Simulation summary

TaHf2S4Se2 in P-3m1, P dopant on a S site (P_S) (site 2 of 2), 1 in 16; HSE06+D3(BJ); density of states within about 0.4 eV of the Fermi level 0.204 states/eV per atom
Fe6GeSi in P4/mmm, Ru dopant on a Fe site (Ru_Fe) (next to 8 Fe and 4 Ge), 1 in 24; r²SCAN; density of states within about 0.4 eV of the Fermi level 0.507 states/eV per atom; spin polarisation near the Fermi level -12.07 %; net spin moment of the cell 60.31 μB; largest spin moment on one atom 2.763 μB